Calculations on Al2CO in P-6m2 (P = 3 GPa) with LDA (remark: without LO-TO splitting) yield a highest optical phonon frequency at Γ of 788 cm^-1. With PBE, we obtain for InAlN2 in R3m (+1.6% uniaxial strain along [0001], other dimensions held) a conduction-band effective mass of 0.09 m_0. Calculations on NiCoFe2 in P4mm with PBEsol yield a unit-cell edge length a of 2.482 Å, a c lattice constant of 20.99 Å, a density of 8.832 g/cc, a mean nearest-neighbour distance of 2.475 Å, a minimum first-shell coordination distance d_min of Fe of 2.462 Å and a longest Fe–neighbour distance in the first coordination sphere of 2.488 Å. Calculations on rock-salt SrS in Fm-3m with PBEsol+D3(BJ) yield a conduction-band effective mass of 0.39 m_0. Calculations on ZrSi in Fm-3m with SevenNet-l3i5 (machine-learned potential) yield a GH of 39.71 GPa, a polycrystalline Young's modulus (Hill) of 108.3 GPa, an energy difference ΔE with respect to the Pnma phase of 236.9 meV atom⁻¹, a VRH Poisson's ratio of 0.363, a longitudinal sound velocity vl (polycrystalline) of 6.096 km/s and a polycrystalline shear wave velocity of 2.824 km/s. Calculations on Mo4S7Se in Pm (+2.25% uniaxial strain along [010], other dimensions held) with GFN1-xTB (tight binding) (remark: doubtful: it relaxed to a cell whose proportions differ from the given one's by over 8%) yield a total energy per atom referenced to zero strain of 4.028 meV atom⁻¹ and a uniaxial stress (tension positive) of 3.043 GPa. Calculations on Al3In3N4P2 in P3m1 (P = 9 GPa) with r2SCAN yield a unit-cell edge length a of 3.437 Å, a c lattice constant of 17.55 Å, a density of 5.026 g/cc, a mean nearest-neighbour distance of 2.069 Å, a minimum first-shell coordination distance d_min of P of 2.222 Å and a longest P–neighbour distance in the first coordination sphere of 2.384 Å. Calculations on FeCo in Pm-3m with r2SCAN yield a total magnetic moment per atom of 2.39 μ_B/atom. Experimentally, FeCo (Pm-3m) has a saturation moment per atom of 2.5 μB (ordered CsCl type, 298 K, atomically ordered, approximate value). With PBE+D3(BJ), we obtain for SbGaSe2Te in C2/m (+3% biaxial strain in the (100) plane) an average volume per atom of 26.0 A^3/atom. Calculations on Mo3NbN4 in P-6m2 (P-6m2 chemical order, 12% hetero-pairs) with PBE yield a calculated band gap of 0.00 eV. Calculations on Sn3S2Se4 in R3 with HSE06@PBE yield a calculated minimum direct energy gap of 1.528 eV. Calculations on GaCuPCl in I212121 with PBE yield a calculated band gap of 0.77 eV.